CCSD(T)//ωB97X-D3(BJ) run on gas-phase electron-impact dissociative ionization e + TiCl3(OSiH3) → TiCl3⁺ + SiH3O + 2e (remark: not checked against measurements; some of this molecule's thresholds have a large triples correction) finished: thermochemical onset at 0 K = 13.84 eV
CCSD(T)//ωB97X-D3(BJ) run on gas-phase dissociative electron attachment e⁻ + pyrazole → C3H3N2 (SMILES C1=C[N]N=C1) + H⁻ (remark: not checked against measurements) finished: thermochemical onset at 0 K = 3.89 eV
B2GP-PLYP-D3(BJ)//ωB97X-D3(BJ) run on gas-phase dissociative electron attachment e⁻ + TaCl4(SMe) → TaCl3(SMe) + Cl⁻ (remark: not checked against measurements) finished: thermochemical onset at 0 K = 0.23 eV
B2GP-PLYP-D3(BJ)//ωB97X-D3(BJ) run on the gas-phase dissociative electron attachment e⁻ + As2H4 → AsH2⁻ + AsH2, parent molecule: diarsane (remark: not checked against measurements) finished: thermochemical onset at 0 K = 0.89 eV